[r2SCAN] tetragonal Y₄RuNi [I422]: cell length a = 6.852 Å, c = 6.171 Å, calculated density = 5.907 g cm⁻³, mean distance to the closest neighbouring atom = 2.950 Å, average bond length from Ni to its 10 closest atoms = 2.977 Å
[r2SCAN] orthorhombic MnCo [Pmma], +1% biaxial strain in the (001) plane: cell length a = 3.930 Å, lattice parameter b = 2.437 Å, c = 4.262 Å, calculated density = 9.267 g cm⁻³, mean distance to the closest neighbouring atom = 2.406 Å, shortest bond length from Co to its first coordination sphere = 2.408 Å